Simulation summary

tetragonal Nb$_{14}$SnZn [P4/mmm], neutral Nb vacancy (site 3 of 5), supercell size: 32 atoms | r2SCAN | mean outward NN displacement Δr around the defect: -0.183 Å | largest atomic shift in the host crystal: 0.184 Å
CaYRhPd [F-43m], Li substituting for Pd, 1 in 8 | MACE-MPA-0 (machine-learned potential) | substitution energy E$_{sub}$: 1.34 eV
Sr4Cu4SOSe2F4 [I4mm, No. 107] | r2SCAN | effective mass of electrons: 0.36 m₀
beta-Mo$_{2}$O$_{8}$Zr | MS0 | optical absorption threshold at 10 per micron: 3.665 eV | R at 589 nm: 17.35 % | n at 589 nm: 2.428 | extinction coefficient at 589 nm: 0.000 | n at 193 nm: 2.014 | extinction coefficient at 193 nm: 1.239
orthorhombic Ga$_{3}$K [F222], Ga-site Sn (5-fold site), substitution level 1/18 | r²SCAN+SOC | calculated gap between the highest occupied and lowest unoccupied levels: 0.000 eV
tetragonal CaO$_{8}$V$_{2}$Zr(100) slab [I-4m2], 10.5 Å thick layer | HISS+SOC (remark: doubtful: it includes the strain energy of another functional's geometry) | specific surface energy: 0.49 J m-2
Rb3KC4O4 [Amm2] | HSE06 | calculated bandgap energy: 3.39 eV
MoS$_{4}$V, neutral vanadium on the Mo site in a sheet, supercell size: 36 atoms | PBEsol | N(E) within ~0.4 eV of E$_{F}$: 0.561 states/eV per atom